DFT results

Task: estimate the r2SCAN+D4 result for ZnIn3AsS4 (space group P1).
Answer: lowest Γ-point phonon frequency excluding acoustic modes (imaginary reported as negative) 69.12 cm⁻¹, relative permittivity ε$_{r}$ (electronic contribution, averaged over directions) 6.367 and n$_{avg}$ (long-wavelength limit, mean over directions) 2.523

Q: What does HISS give for Sr2CN2F2 (space group P-3m1) (+1% uniaxial strain along [1-100])?
A: The lowest Γ-point phonon frequency excluding acoustic modes (imaginary reported as negative) is 73.92 cm⁻¹.